Calculated properties

Task: estimate the HSE result for a C antisite on the Si site paired with a C antisite on the Si site (C_Si–C_Si) in 4H-SiC (lowest-energy structure taken separately for each charge) (remark: not checked against measurements).
Answer: relaxation volume (charge state +1, electron reservoir at the VBM) -15.7 Å³, trace of the relaxation volume tensor for q = +1, E_F at the CBM -15.3 Å³, slope of defect formation energy vs. (001) biaxial tensile strain, charge state +1, Fermi level at VBM 321 meV/%, rate of change of the formation energy with uniaxial-stress tensile strain along [100], q = +1, Fermi energy at the valence band edge, lowest value over orientations 62 meV/% and upper limit over orientations of the formation energy vs. tensile strain slope, uniaxial stress along [100], charge +1, Fermi energy at the valence band edge 209 meV/%

Q: What does PBEsol on HSE06 geometries give for Sn on Ga's site next to a vacancy of N in wurtzite GaN in P63mc (charge +1, spin 1/2, about C1 symmetry, nucleus: Ga with 3 N at 1.90 to 1.93 Å, 3.24 Å from the atom with the most spin)?
A: The ⁶⁹Ga quadrupole coupling constant is 57.4 MHz and the N↑ − N↓ in the atom's Voronoi cell is 0.122 electrons.

Task: estimate the LDA on r²SCAN+rVV10 geometries result for a free film of α-PbO2-type (Pbcn) GeO2 (Δμ(H2O) = -1.5 eV vs. the isolated molecule at 0 K, from bulk and surface energy terms alone) (remark: the same calculation in r2SCAN+rVV10 missed its lab check; rough under about 2 nm).
Answer: thickness below which it is more stable than the rutile (P42/mnm) phase (at that phase's density) 0.71 nm

Q: What does r²SCAN give for the 36 Ga atoms in amorphous In-Ga-Zn-O (In:Ga:Zn = 1:2:1) (quenched, defect-free, sample ID 7) (remark: not checked against measurements; a learned potential made the glass)?
A: The mean initial-state Ga 1s BE shift of the 20 atoms with 4 O nearest neighbors (vs. the overall Ga mean) is 0.00 eV and the mean initial-state Ga 1s BE shift of the 16 atoms with 5 O nearest neighbors (vs. the overall Ga mean) is 0.01 eV.

Task: estimate the DD-PBE0 on HSE06 geometries result for Ta on Zr's site next to Y on Zr's site in monoclinic ZrO2 in P21/c (charge +1, spin 1/2, about C1 symmetry, nucleus: Ta with 7 O at 1.91 to 2.23 Å, part of the defect, 3.71 Å from the atom with the most spin) (remark: transition-metal guests' couplings missed their lab check; the isotropic part lacks core polarization).
Answer: axial component b of the ¹⁸¹Ta hyperfine tensor (A∥ = A_iso + 2b) 0.20 MHz

Task: estimate the RPBE on r²SCAN+rVV10 geometries result for a shorted capacitor of polar (Pca21) Hf0.5Zr0.5O2 (001) between Ta-ended TaN(111) electrodes (8 cation planes thick, ordered alloy, rock-salt TaN strained to fit the film, abrupt single-domain model, polarization counted from cubic fluorite, with 1/2 O added and 1/2 H added for each outermost cation at its top interface) (remark: not checked against measurements; an electrode reconstructed; a band edge may be pinned at the Fermi level).
Answer: up-minus-down polarization difference in n-type SBH, averaged over both electrodes 0.11 eV

Task: estimate the G0W0@ωB97X-D3(BJ)//ωB97X-D3(BJ) result for gaseous TaO(OH)(OtBu)2 (name: bis(tert-butoxo)(hydroxo)oxotantalum) (remark: not checked against measurements).
Answer: electron binding energy of occupied level 13, numbered downward from the highest with degenerate levels taken together 15.6 eV, electron binding energy of occupied level 14, numbered downward from the highest with degenerate levels taken together 16.1 eV, electron binding energy of occupied level 15, numbered downward from the highest with degenerate levels taken together 17.0 eV, electron binding energy of occupied level 16, numbered downward from the highest with degenerate levels taken together 18.6 eV, electron binding energy of occupied level 17, numbered downward from the highest with degenerate levels taken together 22.6 eV and electron binding energy of occupied level 18, numbered downward from the highest with degenerate levels taken together 24.9 eV

Q: What does r²SCAN give for an O atom (bonded to 3 In; 2.71 Å from the defect) at interstitial H (charge -1; as H on metal; nearest metals In at 1.9 Å, In at 2.0 Å, Zn at 2.9 Å, In at 3.1 Å and In at 3.1 Å) in amorphous indium zinc oxide with an atomic In:Zn ratio of 2:1 (remark: such values missed their lab check; a learned potential made the glass; usually not the lowest form at this charge)?
A: The ¹⁷O QCC (C_Q) is 3.64 MHz and the quadrupolar asymmetry is 0.57.

Task: estimate the r²SCAN result for InP (F-43m) at a substitutional Ga doping level of 3.1×10²⁰ cm⁻³ (In-site dopant fraction x = 1.56%) (ordered neutral dopants, r2SCAN+rVV10 lattice parameters of the pristine host, spin-orbit coupling neglected) (remark: not checked against measurements).
Answer: host-band free-carrier density normalised to the dopant density 0.00

Q: What does harmonic transition-state theory on rev-vdW-DF2 give for the NiSi2(111) surface reaction Si2H6* → SiH3SiH2* + H* (Si-terminated slab, 15.6 at./nm² of preadsorbed Si) (simulation cell of 1.15 nm² in the surface plane) (remark: this method missed its lab check on clean surfaces' barriers)?
A: The log10 of the forward rate coefficient in s⁻¹ at 200 °C is 5.5, the log10 of the forward rate coefficient in s⁻¹ at 300 °C is 6.6, the log10 of the forward rate coefficient in s⁻¹ at 400 °C is 7.5 and the log10 γ at 300 °C, γ = reaction probability per gas-surface collision is -5.9.

Task: estimate the HSE06 on r²SCAN+rVV10 geometries result for P-substituted γ-InSe (R3m, 6.25% P on the Se site, 1.1×10²¹ cm⁻³) (3D bulk layered phase, charge-neutral ordered dopants, site bonded to 3 In, lower half of its layer along z, undoped r2SCAN+rVV10 cell, 3m dopant site, no spin-orbit) (remark: not checked against measurements; another form is close in energy, and other methods may prefer it).
Answer: number of valence-band holes per acceptor 1

Task: estimate the LAK on r²SCAN geometries result for an O atom (bonded to 2 In and 1 Ga at 1.85 to 2.14 Å) in amorphous indium gallium oxide with an atomic In:Ga ratio of 2:1 (quenched, defect-free, sample ID 5) (remark: such values missed their lab check; a learned potential made the glass).
Answer: ¹⁷O QCC (C_Q) 5.01 MHz

Task: estimate the HSE result for Ge on Si's site near the interface of SiO2 on Si0.75Ge0.25(110) strained to Si (0.6 Å into the amorphous SiO2 from interface 1, at a site bonded to 4 O, Fermi level at the VBM of Si0.75Ge0.25, against Ge and Si) (remark: one site in one model; not checked against measurements).
Answer: E_f (q = 0) 3.08 eV

Task: estimate the HSE result for a S atom occupying a N lattice site paired with the N vacancy (S_N–V_N) in aluminum nitride (AlN) (charge +1, spin 1/2, about C1 symmetry, nucleus: N with 4 Al at 1.87 to 1.89 Å, 3.27 Å from the atom with the most spin, mean of 2 alike).
Answer: smallest-magnitude principal value of the ¹⁴N hyperfine tensor 13.3 MHz, ¹⁴N principal hyperfine coupling constant (middle by magnitude) 13.4 MHz, largest-magnitude principal value of the ¹⁴N hyperfine tensor 19.7 MHz and core-polarization contribution to the ¹⁴N isotropic hyperfine coupling constant -1.77 MHz

Task: estimate the HSE result for a F atom occupying an O lattice site paired with the Ga vacancy (F_O–V_Ga) in monoclinic Ga2O3 (Ga site with 4 O neighbours at a mean 1.84 Å and O site with 3 Ga neighbours at a mean 1.91 Å, magnetic moment 3 μ_B at q = +1 and 2 μ_B at q = 0, metastable configuration at q = +1) (remark: such energies were too low in their lab check).
Answer: vertical emission energy for radiative electron capture at charge state +1 2.31 eV

Q: What does r²SCAN give for one N atom captured by the O monovacancy in ruthenium oxide (RuO2) in P42/mnm, No. 136 (N coordinated by 3 Ru, vacancy formation energy included, N from NH3 releasing H2, removed O referenced to elemental O) (remark: not checked against measurements; run without spin, though r2SCAN would give the crystal moments)?
A: The dissolution energy neglecting zero-point vibrations is 3.48 eV and the E_sol (with ZPE) is 3.06 eV.

Task: estimate the r²SCAN result for an O vacancy near the interface of orthorhombic HfO2(100) on amorphous SiO2 (0.7 Å into the orthorhombic HfO2 from interface 1, total charge +2, reaction: H in the O vacancy + H on a nearby anion → the vacancy + H2) (remark: one path at one site in one model; only H's modes are counted; not checked against measurements).
Answer: ZPE(TS) − ZPE(initial state), H isotope -0.118 eV, zero-point energy correction to the forward activation energy, with deuterium -0.083 eV, zero-point vibrational energy correction to the reverse activation barrier, ordinary hydrogen (¹H) -0.065 eV, ΔZPE of the reverse barrier with deuterium -0.046 eV, reaction ZPE change, products minus reactants, with ¹H -0.053 eV and difference in zero-point energy between products and reactants, with deuterium -0.037 eV

Q: What does r²SCAN+rVV10//rev-vdW-DF2 give for HBr* → Br* + H* on Al-terminated Al3Ta(110) with 7.2 Br/nm² preadsorbed (simulation cell of 1.4 nm² in the surface plane) (remark: the same calculation in rev-vdW-DF2 missed its lab check on clean surfaces' barriers; the surface itself rearranges; the layer has a lower arrangement that the search missed; may include a further rebuilding of the surface; the saddle is mainly another motion than the bond's breaking)?
A: The barrier height from the adsorbed reactant to the transition state is 0.29 eV.

Q: What does HISS give for a threefold-coordinated As bonded to two N and one O, in place of a Si dangling bond, near the Si4O5N2/Si(001) interface (1.9 Å into the a-Si4O5N2 from interface 1) (remark: one site in one model; one charge is only metastable; the same calculation in HSE06 missed its lab check)?
A: The Fermi energy relative to the Si VBM at which charge states 0 and -1 are equally stable is 2.47 eV.

Q: What does DD-PBE0 on HSE06 geometries give for a Hf atom occupying an Y lattice site (Hf_Y) in bixbyite Y2O3 (charge 0, spin 1/2, on the Y site with 6 O at a mean 2.28 Å, about C1 symmetry, nucleus: Y with 6 O at 2.24 to 2.38 Å, 3.82 Å from the atom with the most spin) (remark: hardly checked against measurements for such a metal; the orbital term is left out, and may be large; the isotropic part lacks core polarization)?
A: The isotropic hyperfine constant a of yttrium-89 is -31.3 MHz and the anisotropic ⁸⁹Y hyperfine parameter b (A∥ = a + 2b) is -3.36 MHz.

Q: What does ωB97M-V/SMD//B3LYP-D4 give for the aqueous cleavage of the Si-O bond of Si(OH)2-O in the ring Si(OH)2O(SiH2O)3 (a cluster model of SiO2) by H3PO4 with H3O⁺ (3 further explicit waters, etchant at 1 mol/L, its parts already together, an alternative to the lowest path found, associative path) (remark: this method missed its lab check)?
A: The overall free-energy barrier ΔG‡ (25 °C, largest climb from the reactants or any earlier minimum) is 73.7 kJ mol⁻¹.

Q: What does G0W0@ωB97X-D3(BJ)//ωB97X-D3(BJ) give for gaseous CHFCl (name: chlorofluoromethyl radical) (remark: not checked against measurements)?
A: The electron binding energy of occupied level 13, numbered downward from the highest with degenerate levels taken together is 39.0 eV.

Task: estimate the HSE result for europium-doped ZrO2, monoclinic P21/c polymorph, 6.25% cation-site substitution, 1.56% of O sites vacant as compensation (0 GPa, Zr30Eu2O63 quasirandom supercell, single configuration) (remark: not checked against measurements).
Answer: min(a_pc, b_pc, c_pc) 5.189 Å, intermediate pseudocubic lattice parameter 5.210 Å and longest edge of the pseudocubic cell 5.353 Å

Q: What does r²SCAN give for a •N≡Si2Al dangling bond with an added F, near the interface of Si3N4 on polar-face Al0.25Ga0.75N (amorphous Si3N4 on Al0.25Ga0.75N(0001) (metal polarity), interface 1, 1.1 Å into the Si3N4) (remark: one site in one model; the carrier is trapped on other atoms nearby; the site was built around H, so may be tight; a lower structure may be missing; a nearby site is lower; a lower state of another sort isn't counted; not checked against measurements)?
A: The binding energy of F relative to a free F atom (positive if bound), charge state 0 before and after binding is 1.69 eV and the energy cost of removing the bound F as a free atom with the Fermi energy at the valence band edge E_v of Al0.25Ga0.75N is 1.69 eV.